When AlPdTe4 (space group C2/m) is calculated with HSE06, the energy of formation is -0.36 eV/atom.

When Mo3Ti3C4N2 (space group P4mm) is calculated with PBEsol, the energy of formation is -0.71 eV/atom.

We ran rSCAN on BiCuSrS3 (space group Cmcm) (remark: doubtful: it includes the strain energy of another functional's geometry) and found that its energy of formation is -1.06 eV/atom.

We ran PBEsol on AlCu2Pt (space group F-43m) and found that its energy of formation is -0.46 eV/atom.

We ran AM05 on KRbAs2F8 (space group C2) (remark: doubtful: it includes the strain energy of another functional's geometry) and found that its energy of formation is -2.37 eV/atom.

When Pd2HfLa (space group P4/mmm) is calculated with LDA (remark: doubtful: it includes the strain energy of another functional's geometry), the energy of formation is -0.67 eV/atom.

We ran r2SCAN+rVV10 on HgCd2S2Te (space group I-4m2) and found that its energy of formation is -0.51 eV/atom.

We ran PBEsol on Nb3ZrC4 (space group I4/mmm) and found that its energy of formation is -0.71 eV/atom.

When Al7P2AsSb4 (space group R3m) is calculated with PBEsol, the energy of formation is -0.23 eV/atom.

When Cd4BeSSe4 (space group Imm2) is calculated with WC (remark: doubtful: it includes the strain energy of another functional's geometry), the energy of formation is -0.57 eV/atom.

We ran r2SCAN on GaAgZr (space group I4mm) and found that its energy of formation is -0.27 eV/atom.

When ZnCd3Mg2S6 (space group C222) is calculated with PBEsol, the energy of formation is -0.93 eV/atom.

When La2RuLi3 (space group R-3m) is calculated with r2SCAN, the energy of formation is 0.00 eV/atom.

When Mg3CaO4 (space group Cmmm) is calculated with LDA (remark: doubtful: it includes the strain energy of another functional's geometry), the energy of formation is -3.03 eV/atom.

When LaAgZn2Al (space group Imm2) is calculated with LDA, the energy of formation is -0.33 eV/atom.

When AgCuGa2TeS3 (space group Cm) is calculated with r2SCAN, the energy of formation is -0.55 eV/atom.